DFT results

r2SCAN gives Co3PtMn4 (space group Im-3m, no. 229) (remark: without LO-TO splitting) a highest Γ-point phonon frequency of 315 cm^-1. PBEsol gives LiScPtSn (space group F-43m) (+3% biaxial strain in the (001) plane) a volume of 17.2 Å3/atom. HSE06+BSE gives K2NaTiOF5 (space group I4mm, no. 107) an electron–hole binding energy of the lowest direct excitonic state of 3.955 eV and an energy of the lowest optically active exciton of 4.755 eV. MS0 gives InZrCu4 (space group F-43m) a heat of formation of -0.20 eV atom⁻¹.